DFT results

ordered RuGe0.2Si0.8 [P4/mmm] by vdW-DF-cx (remark: doubtful: it includes the strain energy of another functional's geometry) → heat of formation -0.57 eV/atom
HgSb2Se2Cl2 [C2/m], ε_biax = +1.6% in the (001) plane by DFT-PBEsol → min. optical phonon freq. at Γ (imag. as negative) 18.30 cm^-1
Co2RhAl [P4/mmm] by DFT-HSE06 → average volume per atom 12.7 Å3/atom
HfTaAl [Ima2], in the HfTaGa lattice by DFT (LDA) → electronic density of states near the Fermi level (within about 0.2 eV) 0.510 states/eV per atom
ordered In0.25Ga0.75P [P3m1], ε_biax = -2.4% in the (10-10) plane by DFT-PBEsol → E_strain 13.38 meV atom⁻¹, average in-plane stress (tensile positive) -4.279 GPa
MgLa2ZrO6 [C2/m] by rVV10 (remark: doubtful: it includes the strain energy of another functional's geometry) → heat of formation -3.55 eV/atom
K6H4IBr [C2/m] by DFT-PBEsol (remark: doubtful) → hole effective mass mh* harmonically averaged over directions 3.791 mₑ
full-Heusler FeCo2Ge, +0.8% uniaxial deformation along [111] by DFT-HSE06 → min. optical phonon freq. at Γ (imag. as negative) 197.5 cm^-1
tantalum digermanide (TaGe2) [I4/mmm] by DFT-r2SCAN → crystal density 11.22 g/cm³, average nearest-neighbor distance 2.761 Å, a-axis length 3.378 Å, c 8.459 Å, average of the 10 shortest interatomic distances from the Ta site 2.778 Å; vs lab value: TaGe2 (CrSi2 type, P6222): density = 11.392 g/cm³ (X-ray density)
SrCuGe2Si [I4mm] by HSEsol → electronic density of states near the Fermi level (within about 0.2 eV) 0.173 states/eV per atom
CsHHfF6 [P1] by DFT-PBEsol → bulk modulus B0 5 GPa
TaNb2Si6 [C222] by MACE-MPA-0 (machine-learned potential) → bulk modulus B0 238 GPa
ScV3N4 [Cmmm] by DFT-HSE06 → average volume per atom 9.0 Å3/atom
NaTaOCl4 [C2], ε_biax = -0.8% in the (100) plane by DD-RSH-CAM → calculated Eg 5.22 eV
WTa3C4 [Amm2] by PET-OMAD-S (machine-learned potential) → average volume per atom 13.5 Å3/atom
CaMgSe2 [R-3m] by DFT-r2SCAN → average volume per atom 23.2 Å3/atom